Computed values

Within RPBE//r²SCAN+rVV10, the reaction O-BCl2* + N2H4 → O-BCl(NHNH2)* + HCl (co-reactant's ligand exchange; following O-H* + BCl3 → O-BCl2* + HCl; the grafted B is bonded to one O of the surface) on (101) surface of α-cristobalite SiO2 with 4.9 Q³ silanols per nm² (slab area 1.63 nm² per cell) (remark: r2SCAN+rVV10 missed its lab check on barriers; the saddle covers only part of the step) is found to have an E(TS) − E(adsorbed reactants) of 0.79 eV, an energy of the activated complex with the isolated reactants taken as zero of -0.24 eV and an effective activation barrier E_eff (maximum height of any state above any preceding state, desorption included) of 0.79 eV.

Within rev-vdW-DF2//r²SCAN+rVV10, the reaction Si-H* + Ge(NMe2)4 → Si-Ge(NMe2)3* + HNMe2 (ligand exchange on a hydrogen-ended surface) on H:Si(100)-2×1 with both atoms of every dimer singly terminated (slab area 1.18 nm² per cell) (remark: not checked against measurements) is found to have an E(TS) − E(adsorbed reactants) of 0.81 eV, an energy of the activated complex with the isolated reactants taken as zero of 0.15 eV, a transition-state energy relative to the adsorbed products of 1.32 eV and an effective activation barrier E_eff (maximum height of any state above any preceding state, desorption included) of 0.81 eV.

The reaction N-SiMe(NMe2)2* + NH3 → N-SiMe(NH2)(NMe2)* + HNMe2 (co-reactant's ligand exchange; following N-H* + SiMe(NMe2)3 → N-SiMe(NMe2)2* + HNMe2; the grafted Si is bonded to one NH of the surface) on β-Si3N4(0001) with 6.0 NH2 and 6.0 NH per nm² (1.50 nm² cell) was studied in HSE06-D3(BJ)//r²SCAN+rVV10 (remark: r2SCAN+rVV10 missed its lab check on barriers), where its E(TS) − E(adsorbed reactants) equals 1.72 eV, its energy of the activated complex with the isolated reactants taken as zero equals 1.33 eV and its transition-state energy relative to the adsorbed products equals 1.67 eV.